HSE03+SOC run on HfLi3CuZn (R3m) finished: average volume per atom = 14.9 Å³ per atom